Computed values

r2SCAN meta-GGA gives TlPbBO3 (#143) an average volume per atom of 20.2 Å³ per atom.
linear response in PBEsol predicts that SrPtH3 (#140) has an electron-phonon mass enhancement parameter λ of 0.45.